Calculated properties

α-cristobalite SiO2(101) at a single-silanol coverage of 4.9 groups/nm², etch step (*NH)SiF2(CH3) + H2O(g) → *NH2 + SiF2(CH3)(OH)(g) (H2O breaking the last Si-N back bond), simulation cell of 1.63 nm² | transition-state theory on HSE06-D3(BJ)//r2SCAN+rVV10 with a ωB97M-V cluster correction (remark: r2SCAN+rVV10 missed its lab check on barriers) | log10 of the elementary-step rate per free surface site in s⁻¹ from the gas at p = 1 Torr and T = 25 °C: -8.8 | log10 of the elementary-step rate per free surface site in s⁻¹ from the gas at p = 1 Torr and T = 250 °C: -4.2 | log10 of the elementary-step rate per free surface site in s⁻¹ from the gas at p = 1 Torr and T = 600 °C: -1.6 | log₁₀[k(25 °C)/s⁻¹] for reaction from the adsorbed complex: -7.7 | log₁₀[k(250 °C)/s⁻¹] for reaction from the adsorbed complex: 1.0 | log₁₀[k(600 °C)/s⁻¹] for reaction from the adsorbed complex: 5.7